Simulation summary

Pd8Ca3Ba (P3m1, #156), substitutional Y impurity at the Ca site (next to 4 Ca and 12 Pd), 1-in-9 replacement; HSE06; density of states within about 0.4 eV of the Fermi energy 0.256 states/eV per atom
KICl2 (C2/c), (001) surface, 8.7 Å film; HSE06; ionisation energy 7.14 eV
hexagonal tungsten carbide (P-6m2, #187); HSE06; theoretical band-gap energy 0.00 eV; vs measured: band gap 0 eV (a metal, no gap)
C3N (Cmmm, #65), neutral antisite C on the N sublattice, 32 atoms per supercell; sX-LDA; theoretical ε(lowest unoccupied) − ε(highest occupied) 0.000 eV
GaInSe3 (P2_1/m, #11), isolated sheet, 4L; GAM; directionally averaged hole effective mass (harmonic mean) 0.460 m_e
W4CoCuAl10 (P4/mmm), Re substituting for W (next to 8 Al and 4 Cu), 25% Re; MS-PBEl; density of states within about 0.4 eV of the Fermi energy 0.346 states/eV per atom; spin polarisation of the electronic states near the Fermi level -13.26 %; net μ_spin per cell 2.248 Bohr magnetons; highest spin moment of any atom 1.565 Bohr magnetons
RhZr4Ge(100) surface (I422, #97), thickness t = 13.1 Å; HISS+SOC; theoretical band-gap energy 0.00 eV
Sr2Ni3 (P-3m1), (10-10) surface, 3.5 Å film; HSE06; density of states within about 0.2 eV of the Fermi energy 0.463 states/eV per atom; spin polarisation of the electronic states near the Fermi level 16.97 %; highest spin moment of any atom 0.909 Bohr magnetons
Ni4La2P3 (I-4m2, #119); HSE06; theoretical band-gap energy 0.00 eV
Y3Sc2, (001) film, about 8 Å thick ({11-21} on the underlying hexagonal axes), with La for the outermost Sc; HSE12s; electron work function 2.80 eV
Ga3In3S8 (Imm2, #44), neutral missing In atom (6-fold site), 28 atoms per supercell; HSE06; density of states within about 0.4 eV of the Fermi energy 0.098 states/eV per atom
Ag2SrSbAs (P4/nmm, #129); LDA (remark: doubtful); density of states within about 0.2 eV of the Fermi energy 0.420 states/eV per atom
Ga2SnBi2 (I4/mmm); HLE17; density of states within about 0.2 eV of the Fermi energy 0.467 states/eV per atom
GaIn6P4As3 (Cm, #8), neutral H interstitial defect, pure-element reservoirs, 28-atom supercell; HSE06 (remark: doubtful: it includes the strain energy of another functional's geometry); E_f 1.59 eV
Fe2Ge, slab model of the (10-10) surface, thickness ~11 Å, Ni replacing the outermost Fe atoms; PBEsol; electron work function 4.76 eV
GaBP2 (P-4m2); B3LYP; theoretical max. energy gap near EF 1.724 eV; theoretical ε(lowest unoccupied) − ε(highest occupied) 1.724 eV